Simulation summary

At the r2SCAN level, Fe3CrZr2 (Amm2, no. 38) shows a net magnetic moment of 0.9 μB per atom. At the r²SCAN+U level, W2NiLi2O8 (P-1, no. 2) shows a net magnetic moment of 0.0 μB per atom. According to r²SCANh, NiZn15O16 (Cm, no. 8) (remark: the magnetic order is undecided) has a net magnetic moment of 0.1 μB per atom. At the r²SCAN+U level, GeVO4 (Cmmm, no. 65) shows a net magnetic moment of 0.0 μB per atom. At the HSEsol level, Ta2La2SrN6 (I4/mmm, no. 139) shows a net magnetic moment of 0.0 μB per atom. According to r²SCAN+rVV10, AgIn2AsSe2 (I-4m2) has a net magnetic moment of 0.0 μB per atom. According to r2SCAN, Ir3Ru3Ce2B4 (P6/mmm, no. 191) has a net magnetic moment of 0.1 μB per atom. At the r²SCANh level, Mg27Se26S (Fm-3m, no. 225) shows a net magnetic moment of 0.0 μB per atom. At the r2SCAN level, HfCuNaSe3 (Pnma, no. 62) shows a net magnetic moment of 0.0 μB per atom. At the r²SCAN+rVV10 level, indium(III) oxide (In2O3) (Pnma, no. 62) shows a net magnetic moment of 0.0 μB per atom. At the r²SCAN+rVV10 level, Hf3V3N (Fd-3m) shows a net magnetic moment of 0.0 μB per atom. According to r2SCAN, SnZn8Au6 (R-3, no. 148) has a net magnetic moment of 0.0 μB per atom. At the HSE06 level, half-Heusler MgLiP (F-43m, no. 216) shows a net magnetic moment of 0.0 μB per atom. According to r²SCAN+rVV10, tellurium dioxide (TeO2) (P43212, no. 96) has a net magnetic moment of 0.0 μB per atom. At the r²SCAN+rVV10 level, IrAsSe (P213, no. 198) shows a net magnetic moment of 0.0 μB per atom. According to r²SCAN+D4, AgP3Se6 (C2, no. 5) has a net magnetic moment of 0.0 μB per atom. According to r²SCAN+D4, Ge8TeSe7 (P-1, no. 2) has a net magnetic moment of 0.0 μB per atom. At the r2SCAN level, CsCl-type iron rhodium shows a net magnetic moment of 2.2 μB per atom. Experiment gives it a saturation moment per atom of 1.85 μB (CsCl-type, polycrystal, 52.0 at.% Rh; high-temperature ferromagnetic phase, extrapolated to 0 K, magnetization). According to r2SCAN, Ir2Zr3Er (Pmc21, no. 26) (remark: 4f moments left out) has a net magnetic moment of 0.0 μB per atom. According to r2SCAN, Zn7Sb2O12 (C2/c, no. 15) has a net magnetic moment of 0.0 μB per atom. According to HSEsol, NbInO3 (R-3, no. 148) has a net magnetic moment of 0.0 μB per atom. At the r2SCAN level, Al7YN8 (Cm, no. 8) shows a net magnetic moment of 0.0 μB per atom. At the r2SCAN level, NiMoTi3 (Cmcm, no. 63) shows a net magnetic moment of 0.0 μB per atom. At the r²SCAN0 level, Bi11PbF36 (C2, no. 5) (remark: the magnetic order is undecided) shows a net magnetic moment of 0.0 μB per atom.